formula & space group & method & remark & formation energy [eV atom⁻¹] \\
\hline
LiK2OCl & P4/mmm, No. 123 & MS0 & - & -1.71 \\
Al2ZnSeTe3 & P1, No. 1 & MACE-MPA-0 (machine-learned potential) & - & -0.58 \\
Mo2GeN & P6_3/mmc, No. 194 & GGA-PBEsol & doubtful: it relaxed to a cell whose proportions differ from the given one's by over 8% & -0.19 \\
AgCoP & P4/nmm & GGA-PBEsol & - & -0.26 \\
CuSiAsSe & R3m, No. 160 & PBEsol+D3 & doubtful: it includes the strain energy of another functional's geometry & -0.16 \\
In4P2AsSb & P3m1, No. 156 & vdW-DF2 & - & -0.15 \\
Hf2Cl4I3Br & P1, No. 1 & LDA & doubtful: it includes the strain energy of another functional's geometry & -1.71 \\
Hg2Mg4Te3S3 & P1, No. 1 & PET-OMAD-S (machine-learned potential) & - & -0.75 \\
H2GaBr5 & P1, No. 1 & r2SCAN+D3(BJ) & - & -0.76 \\
PbZnP2 & I-42d, No. 122 & SevenNet-l3i5+D3(BJ) (machine-learned potential) & - & 0.08 \\
HfTa3In8 & I4/mmm & r²SCAN & - & -0.03 \\
LaIn2BiTe6 & Cm, No. 8 & r2SCAN+D3(BJ) & - & -0.66 \\